transition-state theory on rev-vdW-DF2//r2SCAN+rVV10 gives the reaction SiMe3(NMe2) → SiMe3* + NMe2* (opening one of the surface's Si-O bonds; SiMe3(NMe2) = (dimethylamino)trimethylsilane) on SiO₂(101) (α-cristobalite, 4.9 surface Cl/nm²) (1.63 nm² cell, gas at 10 Pa) (remark: this method missed its lab check on sticking probabilities; the product can fall back, so it assumes a further step that takes 1 s; with estimated vibrations) a common logarithm of the net per-site reaction rate in s⁻¹ at 150 °C, competition from other reactions ignored of -44.1, a common logarithm of the net per-site reaction rate in s⁻¹ at 250 °C, competition from other reactions ignored of -38.8, a common logarithm of the net per-site reaction rate in s⁻¹ at 350 °C, competition from other reactions ignored of -35.2 and a common logarithm of the net per-site reaction rate in s⁻¹ at 450 °C, competition from other reactions ignored of -32.5.